Compound & Symmetry & Case & Functional & Volume [Å³/atom] \\
\hline
ZrMoN2 & R-3m & -1.5% biaxial strain in the (0001) plane & PET-MAD-S 1.6 (machine-learned potential) & 10.9 \\